1. W₃S₅Se, ultrathin sheet: PW91 (remark: doubtful) ionization potential 5.47 eV
2. ScInSTe₂, ultrathin sheet: LAK (remark: doubtful) ionization potential 5.31 eV